Computed values

S2 Te1 Zn3 (Cmc2₁, no. 36); OFR2 (remark: doubtful: it includes the strain energy of another functional's geometry); alloy formation enthalpy from the P63mc parent compounds ZnTe and ZnS 28.58 meV per atom